Calculated properties

Within HSE, a Ga vacancy near the Al2O3/Ga-terminated GaAs(001) interface (IF 1, upper cation-terminated (001) GaAs face against Al2O3, depth 3.2 Å in GaAs, NN: 4 As) (remark: one site in one model; this method missed its lab check) is found to have an isotropic part of the 75As hyperfine tensor at the atom with the largest spin, charge state -2 of 398.7 MHz.
a Si dangling bond (backed by two Si and one O) with As in place of the Si near the interface of HfO2 on Si(001) (0.5 Å into the Si from interface 1, the upper (001) face of Si against HfO2) was studied in HSE (remark: one site in one model; this method missed its lab check), where its isotropic part of the 75As hyperfine tensor at the atom with the largest spin, charge state -1 equals 9.4 MHz.
Within HSE, As on Ga's site with added H near the interface of Al2O3 on cation-terminated In0.5Ga0.5As(001) (In0.5Ga0.5As side, 0.6 Å from interface 1, i.e. the upper (001) face of In0.5Ga0.5As with cation termination meeting Al2O3) (remark: one site in one model; the passivant doesn't stay bonded at the defect; this method missed its lab check) is found to have an isotropic part of the 75As hyperfine tensor at the atom with the largest spin, charge state +2 of 123.3 MHz.
Within HSE, an interface-adjacent H interstitial at the coherent In0.5Ga0.5As/InP(001) heterointerface (3.1 Å deep on the In0.5Ga0.5As side of interface 1, q = +1 bonds to 1 As, q = -1 bonds to 1 Ga) (remark: one site in one model; this method missed its lab check) is found to have an isotropic part of the 75As hyperfine tensor at the atom with the largest spin, charge state 0 of 394.3 MHz.